{"compound": "nickel monoaluminide", "space_group": "No. 221", "system": "Cu randomly substituted for Ni, Ni-site fraction 24%, overall site fraction 11.8/100", "method": "DFT (PBEsol)", "shortest distance from Cu to the nearest Cu [Å]": 2.81, "shortest distance from Cu to the nearest Ni [Å]": 2.82, "shortest distance from Cu to the nearest Al [Å]": 2.48, "shortest distance from Ni to the nearest Ni [Å]": 2.83, "shortest distance from Ni to the nearest Al [Å]": 2.44, "shortest distance from Al to the nearest Al [Å]": 2.77}